Calculated properties

Compound & Space group & Case & Theory & Remark & Heat of formation [eV/atom] \\
\hline
Pd$_3$PtGe$_2$Ga$_2$ & #6 & - & DFT (PBEsol) & - & -0.59 \\
ordered Na$_{0.75}$Rb$_{0.25}$F & #65 & Imma order with 42% unlike pairs & MS2 & doubtful: it includes the strain energy of another functional's geometry & -2.55 \\
Zr$_2$SnCGe$_2$ & #119 & - & RPBE & - & -0.01 \\
ordered ZnS$_{0.25}$Se$_{0.375}$Te$_{0.375}$ & #25 & - & SevenNet-0 (machine-learned potential) & - & -0.44 \\
Au$_2$CoRh & #12 & - & DFT (PBEsol) & - & 0.27 \\
Ti4Co7Ge6 & Im-3m & - & DFT (PBE) & - & -0.51 \\
LiNiP & Pnma & - & DFT-LDA & - & -0.73 \\
MnNaP & #129 & - & revPBE & doubtful: it includes the strain energy of another functional's geometry & -0.41 \\
InBPSb & #160 & - & DFT (PBE) & doubtful: it includes the strain energy of another functional's geometry & -0.03 \\
ordered Cd$_{0.25}$Mg$_{0.75}$S$_{0.5}$Se$_{0.5}$ & #156 & - & DFT (PBEsol) & - & -1.12 \\
BiCs$_2$SbO$_4$ & #5 & C2 order with 33% unlike pairs & DFT (PBEsol) & - & -1.49 \\
ordered CsBr$_{0.75}$Cl$_{0.25}$ & #229 & - & DFT-LDA & doubtful: it includes the strain energy of another functional's geometry & -2.07 \\